Simulation summary

[harmonic transition-state theory on rev-vdW-DF2] reaction TiI4* + Si* → TiI3* + SiI* on Si-terminated C54-TiSi2(111) (remark: this method missed its lab check on barriers): log10 of the backward rate constant in s⁻¹ (300 °C, per site at unit coverages) = 6.5
[harmonic transition-state theory on optB88-vdW//rev-vdW-DF2] H2* → 2 H* on Cp-precovered Ru(0001) (1.3 Cp/nm²), simulation cell of 1.59 nm² in the surface plane (remark: the same calculation in rev-vdW-DF2 missed its lab check on clean surfaces' barriers): log10 of the backward rate constant in s⁻¹ (300 °C, per site at unit coverages) = 7.4, log10 of the reaction probability per collision from the gas (300 °C, if the layer doesn't block it) = 0.0
[harmonic transition-state theory on optB88-vdW//rev-vdW-DF2] the reaction H2O* + F* → HF* + OH* on Rh(111) (remark: the same calculation in rev-vdW-DF2 missed its lab check on barriers): log10 of the backward rate constant in s⁻¹ (300 °C, per site at unit coverages) = 12.5
[harmonic transition-state theory on r²SCAN+rVV10//rev-vdW-DF2] the reaction MoO(CH3)Cl3* + H* → MoOCl3* + CH4* on Mo(110) (remark: the same calculation in rev-vdW-DF2 missed its lab check on barriers; only an estimate, as no saddle converged; a reactant or product has no intact minimum): log10 of the backward rate constant in s⁻¹ (300 °C, per site at unit coverages) = 1.6
[harmonic transition-state theory on RPBE//rev-vdW-DF2] loss of one H atom from adsorbed CH3CH(CH3)CH3 to the surface, forming CH3CH(CH2)CH3* and H*, on Al-terminated CuAl2(001) (θ phase): log10 of the backward rate constant in s⁻¹ (300 °C, per site at unit coverages) = 2.6, log10 of the reaction probability per collision from the gas (300 °C) = -17.7
[harmonic transition-state theory on r²SCAN+rVV10//rev-vdW-DF2] dissociation of adsorbed AlH(CH3)2F into adsorbed Al(CH3)2F and H on the F-covered, Al-terminated RuAl(100) surface (13.0 F nm⁻²), simulation cell of 1.07 nm² in the surface plane (remark: the same calculation in rev-vdW-DF2 missed its lab check on clean surfaces' barriers; the layer rearranges into a higher form than its reference, and a lower one may exist; an adsorbed state may be short-lived; the surface itself rearranges; no saddle, and the path may rise further): log10 of the backward rate constant in s⁻¹ (300 °C, per site at unit coverages) = 8.3
[harmonic transition-state theory on r²SCAN+rVV10//rev-vdW-DF2] surface reaction CCN_ads → C2_ads + N_ads on CoSi(100), Co/Si termination (remark: the same calculation in rev-vdW-DF2 missed its lab check on barriers; the energy of spin polarization is rev-vdW-DF2's; the slab's lower magnetic state isn't used): log10 of the backward rate constant in s⁻¹ (300 °C, per site at unit coverages) = 3.6
[harmonic transition-state theory on RPBE//rev-vdW-DF2] SiI3N(CH3)2* → N(CH3)2* + SiI3* on Si-terminated TaSi2(10-12) (remark: only an estimate, as no saddle converged; further bonds break past the saddle): log10 of the backward rate constant in s⁻¹ (300 °C, per site at unit coverages) = 1.1, log10 of the reaction probability per collision from the gas (300 °C) = -13.9
[harmonic transition-state theory on rev-vdW-DF2] scission of surface-bound Al(CH3)3Br into surface-bound Al(CH3)2Br and CH3 on the Al/Sc termination of Al3Sc(111) (remark: this method missed its lab check on barriers; an earlier saddle may be higher): log10 of the backward rate constant in s⁻¹ (300 °C, per site at unit coverages) = 5.7
[harmonic transition-state theory on RPBE//rev-vdW-DF2] SiH3CH3(ads) → CH3(ads) + SiH3(ads) on RhSi(011) with Si termination, MnP structure type, axes b < a < c: log10 of the backward rate constant in s⁻¹ (300 °C, per site at unit coverages) = -12.1, log10 of the reaction probability per collision from the gas (300 °C) = -21.6
[harmonic transition-state theory on r²SCAN+rVV10//rev-vdW-DF2] surface reaction MoO2Br2_ad → MoO2Br_ad + Br_ad on Si-terminated MoSi2(112) (tetragonal phase) in the presence of 12.1 coadsorbed O per nm², simulation cell of 1.24 nm² in the surface plane (remark: the same calculation in rev-vdW-DF2 missed its lab check on clean surfaces' barriers; the surface itself rearranges; the layer has a lower arrangement that the search missed; the layer rearranges into a higher form than its reference, and a lower one may exist; may include a further rebuilding of the surface): log10 of the backward rate constant in s⁻¹ (300 °C, per site at unit coverages) = -2.3
[harmonic transition-state theory on rev-vdW-DF2] conversion of adsorbed NH3 and adsorbed fluorine into adsorbed NH2 and adsorbed HF on Ir(211) (remark: this method missed its lab check on barriers): log10 of the backward rate constant in s⁻¹ (300 °C, per site at unit coverages) = 7.4
[harmonic transition-state theory on optB88-vdW//rev-vdW-DF2] the reaction CCN* → C2* + N* on Al/Co-terminated CoAl(110) (remark: the same calculation in rev-vdW-DF2 missed its lab check on barriers; the program warned about an electronic state): log10 of the backward rate constant in s⁻¹ (300 °C, per site at unit coverages) = -2.8
[harmonic transition-state theory on r²SCAN+rVV10//rev-vdW-DF2] splitting of Zn(C2H5)F* into co-products ZnF* and C2H5* on the (110) face of tungsten (remark: the same calculation in rev-vdW-DF2 missed its lab check on barriers; no saddle, as the path falls straight to the products; further bonds break past the saddle): log10 of the backward rate constant in s⁻¹ (300 °C, per site at unit coverages) = 6.4, log10 of the reaction probability per collision from the gas (300 °C) = 0.0
[harmonic transition-state theory on RPBE//rev-vdW-DF2] reaction SiH2Cl2* → SiHCl2* + H* on Si-terminated CoSi2(111) precovered with 6.3 CH2CHCH2 per nm², simulation cell of 1.12 nm² in the surface plane (remark: the surface itself rearranges; an adsorbed state may be short-lived; the search may have missed a lower arrangement of the layer; the barrier may be too low, as DFT didn't follow the whole path; a lower path may have been missed): log10 of the backward rate constant in s⁻¹ (300 °C, per site at unit coverages) = 0.9
[harmonic transition-state theory on optB88-vdW//rev-vdW-DF2] the reaction CHCHCHCHCH* → CHCHCHCCH* + H* on Ni/Si-terminated NiSi(010) (axes b < a < c) (remark: the same calculation in rev-vdW-DF2 missed its lab check on barriers): log10 of the backward rate constant in s⁻¹ (300 °C, per site at unit coverages) = 3.1
[harmonic transition-state theory on rev-vdW-DF2] reaction AlCpI* → AlI* + (Cp)* on Al-terminated Al3Ta(110) (remark: this method missed its lab check on barriers; the surface itself rearranges): log10 of the backward rate constant in s⁻¹ (300 °C, per site at unit coverages) = 10.3
[harmonic transition-state theory on optB88-vdW//rev-vdW-DF2] surface reaction Al(CH3)3Cl(ads) + Ti(CH3)Cl2(ads) → Ti(CH3)2Cl2(ads) + Al(CH3)2Cl(ads) on Al-terminated Al3Ti(110) (remark: the same calculation in rev-vdW-DF2 missed its lab check on barriers; an adsorbate has partly split; the saddle is only one stage's, and another may be higher; DFT didn't follow the whole path): log10 of the backward rate constant in s⁻¹ (300 °C, per site at unit coverages) = 7.6
[harmonic transition-state theory on RPBE//rev-vdW-DF2] reaction SiOCH(CH2N(CH3)2)(CH3)* → dmap* + Si* on Ni-terminated δ-Ni2Si(100) (axes b < a < c), dmap: 1-dimethylamino-2-propoxide (remark: the surface itself rearranges; the saddle has no imaginary mode on a rigid slab): log10 of the backward rate constant in s⁻¹ (300 °C, per site at unit coverages) = 4.4
[harmonic transition-state theory on r²SCAN+rVV10//rev-vdW-DF2] elementary step Ti(CH2)Cl3* → TiCl3* + CH2* on Al-terminated γ-phase TiAl(110) (remark: the same calculation in rev-vdW-DF2 missed its lab check on barriers; the energy of spin polarization is rev-vdW-DF2's; the saddle has no imaginary mode on a rigid slab; the slab's lower magnetic state isn't used): log10 of the backward rate constant in s⁻¹ (300 °C, per site at unit coverages) = 7.6
[harmonic transition-state theory on rev-vdW-DF2] fragmentation of surface-bound Mo(NH3)Cl5 into surface-bound MoCl5 and NH3 on the (001) face of beta-Mo2N terminated by molybdenum and nitrogen (remark: this method missed its lab check on barriers; the program warned about an electronic state; only an estimate, as no saddle converged): log10 of the backward rate constant in s⁻¹ (300 °C, per site at unit coverages) = -8.0
[harmonic transition-state theory on rev-vdW-DF2] IrSi(011) surface step from NH3* + O* to NH2* + OH* (terminating layer Si, crystal axes b < a < c) (remark: this method missed its lab check on barriers; the saddle is mainly another motion than the bond's breaking): log10 of the backward rate constant in s⁻¹ (300 °C, per site at unit coverages) = 2.6
[harmonic transition-state theory on rev-vdW-DF2] dissociation of SiI3OC(CH3)(CHC(CH3)(O))* into acac* and SiI3* on Ru/Si-terminated RuSi(110) (CsCl structure), acac: acetylacetonate (remark: this method missed its lab check on barriers; it probably has a faster way to split; only an estimate, as no saddle converged): log10 of the backward rate constant in s⁻¹ (300 °C, per site at unit coverages) = -3.5, log10 of the reaction probability per collision from the gas (300 °C) = 0.0